Compound, Symmetry, Case, Method, Remark, Result, observed
ruthenium osmium silicide Ru₃OsSi₄, "Im-3m, no. 229", (110) face, PBEsol, -, surface energy γ 1.94 J/m2, -
K2C2, I41/acd, -, HSE06, -, theoretical min. direct gap 4.55 eV; ρ 1.61 g/cm³, density = 1.62 g/cm³ (X-ray)
Sc3HfN4, Pm-3m, start: PBEsol, G0W0@PBEsol, a lower bound, G0W0/PBEsol hot-hole lifetime at 2 eV 32.9 fs; PBEsol+G₀W₀ inelastic mean free path (IMFP) of 2 eV holes 15.1 nm, -
Mg₄RhCu intermetallic, "P4/mcc, no. 124", -, r2SCAN, -, ΔEf -0.21 eV per atom, -
NaGeVO5, P21/c, -, r2SCAN+rVV10, -, net spin moment 0.00 μ_B/atom, -
Sr2Sb2O5, P21/m, -, r2SCAN, -, ρ 5.03 g/cm³; signed distance to the hull of all other phases (positive above) -49 meV atom⁻¹; E_coh 4.85 eV per atom, -
SbTe₂, "P2₁/c, no. 14", -, HSE06, -, theoretical min. direct gap 0.66 eV, -
ZrV2O7, C2/c, -, r2SCAN, -, ΔEf -2.87 eV per atom, -
CaAuSn intermetallic, "F-43m, no. 216", -, r2SCAN, -, polarization-dependent reflectance difference (633 nm) 0 points; mean imaginary relative permittivity ε″ due to interband transitions in the 800–2500 nm range 10.1; mean absorption cross section per unit volume of a small sphere in water at wavelengths from 700 to 1350 nm 12.7 μm² per μm³; mean absorption cross section per unit volume of a small sphere in water at wavelengths from 400 to 700 nm 15.1 μm² per μm³, -
MgZn3Se4, P-43m, -, r2SCAN, -, shear modulus G 26 GPa; Young's modulus E 67 GPa, -
lithium iridium fluoride Li₅Ir₄F, "P2/m, no. 10", -, r2SCAN+rVV10, -, shear modulus G 49 GPa; Young's modulus E 131 GPa, -
TaCuSi, P-62m, (20-21) surface, r2SCAN, -, surface energy γ 1.99 J/m2, -